Computed values

- Ca<sub>3</sub>Al<sub>2</sub>Ge<sub>4</sub> (C2/m): r²SCAN bulk modulus B 53 GPa
- Ti<sub>4</sub>GeSiC<sub>2</sub> (P-6m2): r²SCAN bulk modulus B 170 GPa
- ordered Cd<sub>0.2</sub>Zn<sub>0.8</sub>O (I-4m2): r²SCAN bulk modulus B 140 GPa
- TiTa<sub>3</sub>Al<sub>2</sub>C<sub>2</sub> (P3m1): r²SCAN bulk modulus B 192 GPa
- Ba<sub>2</sub>IrO<sub>6</sub> (Fm-3m): r²SCAN bulk modulus B 64 GPa
- Gd<sub>2</sub>ZnO<sub>4</sub> (C2/m): r²SCAN bulk modulus B 125 GPa
- VPt<sub>6</sub>Sb (P4/mmm): r²SCAN bulk modulus B 218 GPa
- LaMg2SnN (P4/mmm): r²SCAN bulk modulus B 78 GPa
- VP<sub>3</sub> (Imm2): r²SCAN bulk modulus B 130 GPa
- La<sub>3</sub>CBi (Pm-3m): r2SCAN+rVV10 bulk modulus B 67 GPa
- Ta<sub>5</sub>Si<sub>3</sub>B (P6<sub>3</sub>/mcm): r²SCAN bulk modulus B 235 GPa
- Pd<sub>6</sub>In<sub>2</sub>Sb (P-62m): r²SCAN bulk modulus B 134 GPa